First-principles data

pristine W(110), reaction HBpin → C6H12BO2* + H* (by C-H scission; HBpin = pinacolborane), simulation cell cross-section 1.13 nm² by RPBE//r2SCAN+rVV10 (remark: not checked against measurements) => ΔE_rxn (separated reactants → adsorbed products) -0.50 eV
otherwise H-covered Si(001)-2×1, with one As atom just under the site, reaction Cl* + H* → HCl(g) (recombinative desorption) at the two atoms of one dimer (Si-Cl and Si-H), 2.36 nm² cell by RPBE//r2SCAN+rVV10 (remark: not checked against measurements) => surface reaction energy excluding product desorption 1.69 eV
elementary step SiHF* → SiF* + H* at the Si/Ti-terminated (0001) surface of Ti5Si3 by RPBE//rev-vdW-DF2 (remark: not checked against measurements; the program warned about an electronic state; its magnetic state may differ from rev-vdW-DF2's) => reaction energy at infinite separation of the adsorbed species -0.67 eV
elementary step CH3NH2* → CH3* + NH2* on IrAl(110) with mixed Al/Ir termination by RPBE//rev-vdW-DF2 (remark: not checked against measurements) => reaction energy at infinite separation of the adsorbed species 0.13 eV